crystal, functional, calculated VBM–CBM gap [eV], observed
β-InGaO3, PBEsol+D3, 1.50, "band gap 3.3 eV (β-Ga2O3 type, approximate)"